Q: What does HSE06 give for TiCoCuIn [No. 216] (remark: without LO-TO splitting)?
A: The highest optical phonon frequency at Γ is 230 1/cm.

Q: What does PBEsol give for Sr2MnO3 [No. 71] (+1% uniaxial strain along [010])?
A: The electronic DOS in a window of about ±0.2 eV centered on the Fermi energy is 0.188 states/eV per atom, the spin polarization near the Fermi level is -21.95 %, the max. atomic spin moment ms is 2.787 μB, the E(ε) − E(0) is 0.957 meV per atom and the stress along the uniaxial loading direction (positive for tension) is 1.960 GPa.

Task: estimate the PBEsol result for PdNi2ZnCd2 [No. 107].
Answer: longitudinal acoustic velocity (polycrystalline average) 4.490 km s⁻¹, polycrystalline transverse sound velocity 2.056 km s⁻¹ and Debye temperature derived from elastic moduli 285.1 K

Q: What does Stillinger-Weber (force field) give for Zn3Se2Te [Imm2] (+3% biaxial strain in the (001) plane, other dimensions held)?
A: The E(ε) − E(0) is 22.06 meV per atom and the half-trace of the in-plane stress tensor (compression negative) is 4.453 GPa.

Task: estimate the optPBE-vdW result for TaRhPtPd [I-4m2].
Answer: formation enthalpy -0.58 eV/atom

Q: What does r2SCAN give for orthorhombic Bi2SiO5 [No. 36] (+3.6% shear strain between [001] and [010])?
A: The E(ε) − E(0) is 2.756 meV per atom and the shear stress τ is 1.774 GPa.

Task: estimate the HSE06 result for EuLiSF [P4/nmm].
Answer: electron effective mass 0.53 m_0

Q: What does r2SCAN give for HgSnSe [Cmme] (at 4.5 GPa)?
A: The a is 5.780 Å, the lattice parameter b is 5.912 Å, the cell parameter along the c axis is 8.638 Å, the volumetric mass density is 8.962 g/cc, the nearest-neighbor distance averaged over all atoms is 2.801 Å and the minimum first-shell coordination distance d_min of Hg is 2.890 Å.